{"compound": "intergranular diffusion of Si in fcc Ir along the (321)[-111] symmetric tilt CSL boundary (Σ7)", "method": "RPBE", "remark": "the same calculation in r2SCAN missed its lab check", "energy of the substitutional Si above the most stable state of Si there [eV]": 0.00, "energy of the pair of substitutional Si and a vacancy on Ir sites above the most stable state of Si there [eV]": 1.01, "energy of the Si interstitial or interstitialcy above the most stable state of Si there [eV]": 0.21}
{"compound": "periclase (MgO)", "system": "Na_Mg–V_Mg complex, charge 0, spin 3/2, about Cs symmetry, nucleus: Mg with 6 O at 2.00 to 2.22 Å, 4.7 Å from the atom with the most spin", "method": "DD-PBE0 on HSE06 geometries", "remark": "the isotropic part lacks core polarization", "isotropic ²⁵Mg hyperfine coupling a [MHz]": 1.80, "axial ²⁵Mg hyperfine coupling b (A∥ = a + 2b) [MHz]": -0.32}